Calculated properties

PET-OMat-S (machine-learned potential) gives P substituting for Sb in Au7AgIn2Sb2 (C2/m) (1 in 4) a substitution energy E_sub of 0.95 eV.

BEEF-vdW predicts that Ge substituting for Al (site 2 of 3) in InAl3P3As (P1) (1 in 12) (remark: doubtful: it includes the strain energy of another functional's geometry) has a substitution energy E_sub of 2.01 eV.

PET-OMat-S+D3(BJ) (machine-learned potential) predicts that In substituting for Zn (site 1 of 3) in Hg2Zn3Se3Te2 (Cm) (1 in 9) has a substitution energy E_sub of 0.45 eV.

MACE-MPA-0 (machine-learned potential) gives Sr-site Y (next to 2 Mg and 5 Zn) in orthorhombic Sr4MgZn3 (Pmm2) (1 in every 16 substituted) a substitution energy E_sub of 0.12 eV.

r2SCAN+SOC predicts that Sb-site Se in triclinic In4As3Sb (P1) (1 in every 4 substituted) (remark: doubtful: it includes the strain energy of another functional's geometry) has a substitution energy E_sub of -0.34 eV.

HSE06+D3(BJ) gives Se-site Sb in rhombohedral HfSn2Se6 (R-3) (1 in every 24 substituted) (remark: doubtful: it includes the strain energy of another functional's geometry) a substitution energy E_sub of 2.25 eV.

PET-OMAD-S (machine-learned potential) gives Zr-site Hf in tetragonal Zr2Pd9Al (P4/mmm) (1 in every 4 substituted) a substitution energy E_sub of -0.15 eV.

PBEsol predicts that W substituting for Sc in Sc6Si2C (Fm-3m) (1 in 24) has a substitution energy E_sub of 1.55 eV.

vdW-DF2 gives Ag-site Si in chalcopyrite AISe (1 in every 10 substituted) (remark: doubtful: it includes the strain energy of another functional's geometry) a substitution energy E_sub of 1.48 eV.

LDA gives Al substituting for In (10-fold site) in Zn2In3 (P63/mmc) (1 in 18) (remark: doubtful: it includes the strain energy of another functional's geometry) a substitution energy E_sub of 0.18 eV.

SevenNet-l3i5 (machine-learned potential) predicts that Ba-site Bi in Ruddlesden-Popper Ba2ZrO4 (1 in every 10 substituted) has a substitution energy E_sub of 4.50 eV.

r²SCAN gives Se-site Sb (next to 4 Cu) in orthorhombic Cu4TeSe5 (Pmmn) (1 in every 20 substituted) a substitution energy E_sub of 0.94 eV.

vdW-DF3-opt1 predicts that Sn-site Ir in A15 Mo3Sn (Pm-3n) (1 in every 8 substituted) (remark: doubtful: it includes the strain energy of another functional's geometry) has a substitution energy E_sub of -0.43 eV.

r2SCAN+SOC gives Ca-site Zr (next to 4 Au and 3 Pt) in orthorhombic Ca2PtAu (Amm2) (1 in every 12 substituted) (remark: doubtful: it includes the strain energy of another functional's geometry) a substitution energy E_sub of 0.46 eV.

PBEsol gives B substituting for C in Hf2CN (R3m) (1 in 7) a substitution energy E_sub of 1.46 eV.

SevenNet-l3i5 (machine-learned potential) gives Sn-site Lu in α-tin(II) oxide (P4/nmm) (1 in every 16 substituted) (remark: doubtful: it includes the strain energy of another functional's geometry) a substitution energy E_sub of -3.41 eV.